First-principles data

formula  system  functional  remark  middle pseudocubic lattice parameter [Å]
charge-compensated Gd-doped tetragonal HfO₂ (P42/nmc) with Gd on 6.25% of cation sites and vacancies on 1.56% of O sites  in-plane lattice fixed to the polar phase's (001) plane at 0% biaxial strain, most stable orientation of this phase, one Hf₃₀Gd₂O₆₃ special quasirandom structure  DFT-PBEsol  not checked against measurements; the tetragonal cell is distorted, and is tetragonal only on average  5.097